Calculations on the AgF3(1 0 0) surface (Pnma) (8.6 Å film) with SOGGA yield a calculated band gap of 0.00 eV.
Calculations on the BrHK2O(0 1 0) surface (P21/m) (4.2 Å film) with DFT (r2SCAN) yield a calculated band gap of 3.99 eV.